Compound	System	Functional	Remark	Overall barrier (largest rise from any state to a later one, desorption included) [eV]
amorphous HfO2 (6.7 F nm⁻²)	ligand transfer F* + BBr3 → Br* + BFBr2, which hands Br to a top Hf atom (originally bonded to 5 F and 1 O), surface unit cell of 1.19 nm²	r2SCAN+rVV10	this method missed its lab check on barriers; a more strongly bound state lies off this path; no saddle was found; one patch of a glass that a learned potential made; the surface is metastable, as it has a lower form	0.87